The (001) surface plane of BaMoO$_4$ (barium molybdate) (P2$_1$/m, No. 11) (14.9 Å slab) was studied in BLYP, where its EA equals 0.9 eV.
MoYO$_3$ (100) (Pnma, No. 62) (11.8 Å slab) was studied in hybrid DFT (HSE06) (remark: not the ground state), where its surface energy σ equals 1.5 J m⁻².
Within r²SCAN+rVV10, a two-dimensional crystal of V$_2$NiF$_{12}$ (P-1, No. 2) (layer count 1) (remark: doubtful) is found to have a conduction-band effective mass of 7.13 m0.
A Mg substitutional on Bi in NbBiBa$_2$O$_6$ (C2/c, No. 15) (1 out of 4) was studied in MACE-MPA-0+D3(BJ) (machine-learned potential), where its substitution energy E$_{sub}$ equals -3.0 eV.
Within DFT (r2SCAN), ZnPt$_5$Rh$_4$ (P4/mmm, No. 123) is found to have a volume per atom of 14 Å^3/atom.
Within DFT (r2SCAN), Pd$_7$ScGe$_2$ (100) (I4/mmm, No. 139) (4.0 Å slab) (remark: doubtful) is found to have a D(E) averaged from about 0.2 eV below to about 0.2 eV above E$_F$ of 0.411 states/eV per atom.
Within hybrid DFT (HSE06), Pb₄SSeTe₂ (#8) is found to have a calculated band gap of 0.9 eV.
NbTa$_2$ZrN$_4$ (110) (P4mm, No. 99) (11.0 Å slab) was studied in DFT (r2SCAN) (remark: doubtful), where its D(E) averaged from about 0.2 eV below to about 0.2 eV above E$_F$ equals 0.307 states/eV per atom.
Within DFT-PBEsol, a neutral vacant Te site (site 3 of 3) in La$_2$SbTe$_3$ (P4/nmm, No. 129) (24-atom simulation cell) (remark: doubtful) is found to have a D(E) averaged from about 0.4 eV below to about 0.4 eV above E$_F$ of 0.284 states/eV per atom.
Within PBEsol+U, a neutral vacant Ge site in SrGeF$_6$ (strontium hexafluorogermanate) (R-3, No. 148) (32-atom simulation cell) is found to have a total spin moment per cell of 2 μB and a largest local magnetic moment (spin contribution) of 0.849 μB.
In$_2$Ag$_4$Au$_3$ (C2/m, No. 12) was studied in PET-OMat-S (machine-learned potential), where its compression modulus equals 89 GPa.
Within DFT-PBEsol, Hf5TiRh4 (P4/mmm) is found to have a wavenumber of the lowest-lying optical phonon at the Brillouin zone centre (negative if imaginary) of 41.43 cm^-1.
Within GAM, GaInF$_6$ (11-20) (R-3, No. 148) (10.3 Å slab) is found to have an EA of 6.1 eV.
Nb4NiInC2 (P-6m2) was studied in BLYP (remark: doubtful: it includes the strain energy of another functional's geometry), where its ΔE$_f$ equals -0.4 eV per atom.
Within PET-OMat-S (machine-learned potential), a neutral Sn-on-Sb antisite in SnCu$_4$Sb (F-43m, No. 216) (24-atom simulation cell, with respect to the elemental phases) is found to have an E$_f$ of -0.2 eV.
Ti$_2$NbC$_3$ (P-3m1, No. 164) was studied in HSE12, where its calculated band gap equals 0.0 eV.
Within PET-OMat-S+D3(BJ) (machine-learned potential), In$_5$AsSb$_4$ (Imm2, No. 44) is found to have a compression modulus of 43 GPa.
Within TPSS, a Se substitutional on S (next to 2 Hf and 1 Zr) in a sheet of ZrHf$_3$S$_8$ (1 out of 24) is found to have an ionization potential of 6.4 eV.
Within DFT (r2SCAN), Sn$_3$AgNi$_3$ (Cm, No. 8) is found to have a ΔE$_f$ of 0.0 eV per atom.
LaCsSTe (11-20) (R3m, No. 160) (11.2 Å slab) was studied in hybrid DFT (HSE06), where its ionization potential equals 4.4 eV.
Within r²SCAN+rVV10+SOC, a Ge substitutional on Sb (next to 3 Pt) in CuPtBa$_2$Sb$_2$ (P-6m2, No. 187) (1 out of 8) is found to have a D(E) averaged from about 0.4 eV below to about 0.4 eV above E$_F$ of 0.358 states/eV per atom.
Within AM05, Al$_4$CuMo (I4/mmm, No. 139) is found to have a D(E) averaged from about 0.4 eV below to about 0.4 eV above E$_F$ of 0.181 states/eV per atom.
Within DFT (r2SCAN), an Al substitutional on Si (next to 6 Ni and 2 Si) in Ni$_4$GeSi$_3$ (Cmc2$_1$, No. 36) (8.33% Al substitution) is found to have a D(E) averaged from about 0.4 eV below to about 0.4 eV above E$_F$ of 0.263 states/eV per atom.
A neutral vacant Mo site in Mo$_2$MgSi$_2$ (P4/mbm, No. 127) (30-atom simulation cell, with respect to the elemental phases) was studied in DFT-PBEsol, where its E$_f$ equals 1.9 eV.
A neutral Te vacancy (site 4 of 4) in Cu3Ga3Se2Te4 (Cc) (24-atom cell, from the pure elements) was studied in SevenNet-l3i5 (machine-learned potential), where its E$_f$ equals 2.0 eV.
Within DFT (r2SCAN), a (110) film of Ca2PdAu (about 10 Å thick, with Mg for the outermost Ca) is found to have an electron work function of 3.7 eV.
Within DFT (r2SCAN), CoRuTa (10-10) (P6$_3$/mmc, No. 194) (10.9 Å slab) is found to have an electron work function of 4.0 eV.
Within optB86b-vdW, a two-dimensional crystal of HfSTe (P3m1, No. 156) (layer count 1) is found to have an electron work function of 4.8 eV.
Cs2AgAuCl5F (Fmm2) was studied in hybrid DFT (HSE06), where its crystal density equals 4.176 g/cm3, its nearest-neighbor distance averaged over all atoms equals 2.520 Å, its unit-cell parameter a equals 10.57 Å, its cell parameter along the b axis equals 11.51 Å and its c equals 10.03 Å.
A Zn substitutional on Al in AlAu$_2$Ca (Pnma, No. 62) (1 out of 8) was studied in hybrid DFT (HSE06), where its substitution energy E$_{sub}$ equals 0.4 eV.
AlGa$_2$As$_3$ (C2, No. 5) was studied in PBEsol+D3, where its conduction-band effective mass equals 0.05 m0.
Sn substituting for Cu in CuO (P42/mmc) (1 in 16) was studied in vdW-DF, where its D(E) averaged from about 0.4 eV below to about 0.4 eV above E$_F$ equals 0.572 states/eV per atom.